Q: What does HISS give for O-site N near the a-HfO₂/a-In₂O₃ interface (5.5 Å from interface 1 on the amorphous In₂O₃ side) (remark: one site in one model; a metastable level in HSE06; the glass itself may hold the carrier; includes a wider rearrangement of the stack; an unsure charge correction; the same calculation in HSE06 missed its lab check)?
A: The +7/+6 trap level above the valence band edge of amorphous In₂O₃ is 2.30 eV.